{"compound": "Cs6PbCl8", "space_group": "R-3, No. 148", "method": "r2SCAN+rVV10", "energy separation ΔE to the next valence band [eV]": 0.44}
{"compound": "Cs2Na12S7", "space_group": "P-3, No. 147", "method": "r2SCAN", "energy separation ΔE to the next valence band [eV]": 0.35}